Simulation summary

LuMn2C2 [#70] / DFT (LDA) (remark: doubtful: it includes the strain energy of another functional's geometry) / formation energy per atom: -0.40 eV/atom
MgZrRhIn [F-43m] / LDA+SOC / formation energy per atom: -0.52 eV/atom